DFT results

Task: estimate the r²SCAN+rVV10 result for Bi8S3 (space group R-3m).
Answer: average Bader volume of Bi 32.0 Å³ and average Bader volume of S 27.5 Å³

Q: What does HSE06 give for RbCu₃O₂ (space group #164)?
A: The computed min. direct gap is 2.82 eV and the computed fundamental gap including spin–orbit effects is 2.73 eV.

Task: estimate the r2SCAN result for Ti₅Nb₅Mo₂ (space group #12).
Answer: main component V_zz of the EFG tensor at Mo -3.89 ×10²¹ V/m², η of the EFG at Mo 0.91, magnitude of the Mo quadrupole coupling constant 2.07 MHz and Mo NQR frequency ν_NQR (highest line) 0.555 MHz

Task: estimate the r²SCAN+rVV10 result for Ca₂AgBi (space group #123).
Answer: Ag 4d orbital occupancy per atom 9.9, centroid of the occupied Ag 4d PDOS (E_F = 0) -4.64 eV, Bi 6s orbital occupancy per atom 1.9, centroid of the occupied Bi 6s PDOS (E_F = 0) -10.77 eV, Bi 6p orbital occupancy per atom 4.7 and centroid of the occupied Bi 6p PDOS (E_F = 0) -2.14 eV

Task: estimate the r2SCAN result for NbCo₃In₂ (space group #123).
Answer: Nb–Co nearest-neighbor distance 2.63 Å and Co–In nearest-neighbor distance 2.72 Å

Task: estimate the r2SCAN result for ScWCr₄ (space group #216).
Answer: interband part of Im ε(ω) at a photon energy of 0.5 eV 17, interband part of Im ε(ω) at a photon energy of 0.75 eV 22, interband part of Im ε(ω) at a photon energy of 1 eV 26, interband part of Im ε(ω) at a photon energy of 1.25 eV 35, interband part of Im ε(ω) at a photon energy of 1.5 eV 48 and interband part of Im ε(ω) at a photon energy of 2 eV 49

Q: What does r2SCAN give for CoNi₂Pt (space group #119)?
A: The ρλ figure of merit along the worst transport axis is 8.26 ×10⁻¹⁶ Ω m² and the transport spin polarization P_t is 51 %.

Q: What does r2SCAN give for CrIr2Pd (space group R-3m)?
A: The single-crystal elastic constant C11 is 494 GPa, the single-crystal elastic constant C12 is 161 GPa, the single-crystal elastic constant C13 is 127 GPa, the single-crystal elastic constant C33 is 466 GPa, the single-crystal elastic constant C44 is 91.5 GPa and the single-crystal elastic constant C14 is 22.8 GPa.

Q: What does r2SCAN give for HfZrRhCu (space group Amm2)?
A: The volume is 17.6 Å^3/atom.

Task: estimate the r²SCAN+rVV10 result for Bi₂CuScSe₅ (space group #36).
Answer: Bi 6s orbital occupancy per atom 1.9, occupied Bi 6s band centre relative to the VBM -10.95 eV, Bi 6p orbital occupancy per atom 2.3, Cu 3d orbital occupancy per atom 9.7, occupied Cu 3d band centre relative to the VBM -2.09 eV and Sc 3d orbital occupancy per atom 1.7

Q: What does r2SCAN give for CaPO₃ (space group #14)?
A: The effective mass of electrons is 1.30 m0.

Task: estimate the r²SCAN+rVV10 result for C₁₀H₁₈CaCl₂N₂O₄ (space group #14).
Answer: N–H nearest-neighbor distance 1.03 Å, C–H nearest-neighbor distance 1.09 Å, C–O nearest-neighbor distance 1.25 Å, H–Cl nearest-neighbor distance 2.18 Å and Ca–O nearest-neighbor distance 2.30 Å

Task: estimate the r²SCAN+rVV10 result for AgMgInSe3 (space group Cm).
Answer: B/G 3.89, speed of longitudinal sound waves 3.76 km s⁻¹, speed of sound (transverse waves) 1.64 km s⁻¹, mean acoustic wave velocity 1.85 km s⁻¹, Debye temperature 184 K and minimal lattice thermal conductivity (k_min) 0.43 W/m-K

Q: What does r²SCAN+U give for Mg7Mn5O12 (space group P3m1)?
A: The B/G is 1.64, the speed of longitudinal sound waves is 8.19 km s⁻¹, the speed of sound (transverse waves) is 4.75 km s⁻¹, the mean acoustic wave velocity is 5.27 km s⁻¹, the Debye temperature is 729 K and the minimal lattice thermal conductivity (k_min) is 2.1 W/m-K.

Task: estimate the r2SCAN result for Bi2Pd3O8 (space group C2/m).
Answer: formation energy from the elements -0.75 eV atom⁻¹

Q: What does r2SCAN give for Nb₂VRu (space group #123)?
A: The Nb–Ru nearest-neighbor distance is 2.73 Å and the Nb–V nearest-neighbor distance is 2.73 Å.

Task: estimate the HSE06 result for K2AgVCl6 (space group I4/m).
Answer: largest sphere-integrated V moment magnitude 1.75 Bohr magnetons

Q: What does r2SCAN give for Co₃VSe₂S₂ (space group #35)?
A: The B/G is 1.72, the speed of longitudinal sound waves is 3.91 km s⁻¹, the speed of sound (transverse waves) is 2.24 km s⁻¹, the mean acoustic wave velocity is 2.49 km s⁻¹, the Debye temperature is 275 K and the minimal lattice thermal conductivity (k_min) is 0.64 W/m-K.

Task: estimate the r²SCAN shifted to the HSE06 gap result for calcium metavanadate (space group #12).
Answer: RI at 589 nm (close to the ab-plane normal) 2.16, RI at 589 nm (along b) 2.27 and refractive index for 589 nm light polarised at an angle of 7° to the a-axis 2.40

Task: estimate the r2SCAN result for Ca₃Ga₂Al₉ (space group #71).
Answer: K_0 60 GPa

Task: estimate the r2SCAN result for Sc₅Zn₂Ga₅ (space group #71).
Answer: average Bader volume of Sc 12.5 Å³, average Bader volume of Zn 18.4 Å³ and average Bader volume of Ga 24.2 Å³

Task: estimate the r2SCAN result for SrHgCd₂F₈ (space group #47).
Answer: r2SCAN gap without SOC 3.13 eV

Task: estimate the r²SCAN+U result for BaNiCo₃O₈ (space group #166).
Answer: magnetic moment per atom 0.08 μB/atom

Task: estimate the r²SCAN + spin-orbit coupling result for CoNi5 (space group P4/mmm).
Answer: orbital moment per Co atom (M ∥ c) 0.082 Bohr magnetons and m_orb(Co) for M ∥ a 0.069 Bohr magnetons